Simulation summary

Q: What does PBEsol give for NaInSi2O6 pyroxene?
A: The E_form is -2.41 eV atom⁻¹.

Task: estimate the LDA result for trigonal CdMgAsCl (P3m1).
Answer: E_form -0.58 eV atom⁻¹

Q: What does rev-vdW-DF2 give for orthorhombic AlB7P8 (Pmm2)?
A: The E_form is 0.14 eV atom⁻¹.

Task: estimate the MACE-MPA-0 (machine-learned potential) result for monoclinic La8N4O3Se3 (Pm).
Answer: E_form -2.17 eV atom⁻¹

Q: What does SevenNet-l3i5 (machine-learned potential) give for trigonal Hf2W2AlC3 (P-3m1)?
A: The E_form is -0.32 eV atom⁻¹.

Q: What does PET-OMat-S (machine-learned potential) give for orthorhombic CoPt3Ni2Cu6 (Pmm2)?
A: The E_form is -0.05 eV atom⁻¹.

Task: estimate the revTPSS result for hexagonal LaRu3Si2 (P6/mmm).
Answer: E_form -0.65 eV atom⁻¹

Task: estimate the PBEsol result for Pb4SeTe3 (P4/mmm).
Answer: E_form -0.39 eV atom⁻¹